Simulation summary

## clean (110) facet of Mo, reaction MoO2Cl2 → MoO2Cl* + Cl* at a full inhibitor layer of butyl(dimethylamino)dimethylsilane (bound by SiMe2(nBu)(NMe2) → SiC8H20N* + ½ H2; 2.0 per nm²), less one molecule per cell,, 1.54 nm² cell
rev-vdW-DF2//r2SCAN+rVV10 results
remark: not checked against measurements
reaction energy (from the separated reactants to the adsorbed products): -5.04 eV

## decomposition of surface-bound CH3CHCH2 to surface-bound CH3CHCH and hydrogen adatom on Ru(10-15)
r2SCAN+rVV10//rev-vdW-DF2 results
remark: not checked against measurements
reaction energy (each species adsorbed separately): -0.09 eV